DFT results

crystal; case; theory; remark; out-of-plane dipole change per cell with the reaction products still adsorbed (relative to the surface before reaction, positive outwards) [e Å]
F/NH-terminated a-Si3N4 (4.3 F/nm², 4.3 NH/nm²); etch step (*N)3SiF + FNO(g) → (*N)2SiF2 + *N(NO) (FNO breaking the Si-N back bond), cleavage of the 1.77 Å bond of the Si initially coordinated by F at 1.58 Å and N at 1.73, 1.77 and 1.80 Å, cell area 1.16 nm²; r²SCAN+rVV10; "its edge-sharing tetrahedra may be unusually reactive; one patch of a glass that a learned potential made; one site of one small amorphous model; the surface is metastable, as it has a lower form"; -0.38